With r2SCAN+rVV10, we obtain for an unsupported 8-cation-layer (011) slab cleaved from ferroelectric o-ZrO2 (Pca21) (polar axis [001], coverage of 1 H2O per 38 Å² on each face, with 1 H⁺ per 38 Å² shifted from the positive face to the negative face) (remark: not checked against measurements) an average bond length of 3-fold coordinated O at the negative polar surface of 2.11 Å, an average net Bader charge of O with 3 cation neighbors at the P− surface of -1.31 e, a mean M–(μ_1-OH) distance on the P− side of 2.04 Å, a mean Bader charge on OH bonded to 1 cation at the negative polar face of -0.66 e, a mean distance from OH to its 2 neighboring cations at the surface with negative polarization charge of 2.23 Å and a Bader charge averaged over OH species bonded to 2 cations at the surface with negative bound charge of -0.71 e.

Calculations on a free-standing (-101) film of 8 cation layers cut from monoclinic (P21/c) HfO2 (with 3 × (O added as a peroxide) on each face per 35 Å² cell) with r2SCAN+rVV10 (remark: not checked against measurements) yield an average surface M–O_3c bond length of 2.08 Å, a Bader partial charge averaged over surface oxygen atoms bridging 3 cations of -1.27 e, a mean bond length of peroxide O bound to 1 cation (at the surface) of 1.99 Å, a mean Bader charge of peroxide O bound to 1 cation (at the surface) of -0.55 e, a mean bond length of peroxide O bound to 2 cations (at the surface) of 2.20 Å and a mean Bader charge of peroxide O bound to 2 cations (at the surface) of -0.64 e.

With r2SCAN+rVV10, we obtain for a t-Hf0.5Zr0.5O2 (100) slab in vacuum (P42/nmc, 12 cation layers) (hkl relative to a 3.6 Å × 3.6 Å × 5.2 Å cell, alternating Hf and Zr cation planes, unpassivated) (remark: not checked against measurements; it may have no barrier to the lower form; only metastable) a mean bond length of oxygen with 3 cation neighbours on the face of lower vacuum level E_vac of 2.15 Å and an average Bader charge of 3-fold cation-coordinated oxygen at the lower-vacuum-level surface of -1.32 e.